Calculated properties

r²SCAN+U gives monoclinic U₂P₃O₁₂ [Cc] a magnetic moment of 0.2 μB/atom. r²SCAN predicts that triclinic Mn₅CsS₈ [P1] has a magnetic moment of 0.3 μB/atom. r²SCAN gives orthorhombic MnBa₂N₃ [Cmce] a magnetic moment of 0.0 μB/atom. r²SCAN gives tetragonal Zn₂Ca₅Sb [I4/mcm] a magnetic moment of 0.2 μB/atom. r²SCAN predicts that orthorhombic NiLa₄Ge₃ [Pmm2] has a magnetic moment of 0.0 μB/atom. r²SCAN predicts that hexagonal V₃BiAg₂S₆ [P6̄2m] has a magnetic moment of 0.0 μB/atom. r²SCAN gives Cr3FeIr12 [P4/mmm] a magnetic moment of 0.0 μB/atom. r²SCAN+rVV10 gives monoclinic Bi₂YbO₄ [P2₁/m] a magnetic moment of 0.1 μB/atom. r²SCAN gives hexagonal SnCuNi₆ [P6̄m2] a magnetic moment of 0.3 μB/atom. r²SCAN gives Co4Pt [I4/m] a magnetic moment of 1.6 μB/atom. r²SCAN gives Cu3Mg(OH)6Cl2 [R-3m] a magnetic moment of 0.0 μB/atom. r²SCAN predicts that trigonal MnNaTeO₆ [P3̄1c] has a magnetic moment of 0.2 μB/atom. r²SCAN gives orthorhombic Al₂Y₆Sb [Immm] a magnetic moment of 0.0 μB/atom. r²SCAN predicts that monoclinic Pu₂Br₂F₃ [C2/m] has a magnetic moment of 0.0 μB/atom. r²SCAN+rVV10 predicts that NaAg2GeF8 [P2/m] has a magnetic moment of 0.0 μB/atom. r²SCAN+U gives rhombohedral VGaF₆ [R3̄] a magnetic moment of 0.2 μB/atom. r²SCAN+rVV10 predicts that tetragonal Ag₂EuCsTe₄ [P4mm] has a magnetic moment of 0.8 μB/atom. r²SCAN gives tetragonal Zn₂V₅ [I4/mmm] a magnetic moment of 0.0 μB/atom. r²SCAN+rVV10 predicts that triclinic C₁₄H₃₂B₂CoO₁₈ [P1̄] has a magnetic moment of 0.0 μB/atom. r²SCAN+U gives γ-cobalt(II) orthosilicate a magnetic moment of 0.9 μB/atom. r²SCAN predicts that α-V₄As₃ has a magnetic moment of 0.0 μB/atom. r²SCAN gives SrRhO2 [Cmcm] a magnetic moment of 0.1 μB/atom. r²SCAN+rVV10 predicts that OsI2F6 [P-1] has a magnetic moment of 0.0 μB/atom. r²SCAN predicts that rhombohedral PaY₃Li₄Se₈ [R3̄m] has a magnetic moment of 0.0 μB/atom.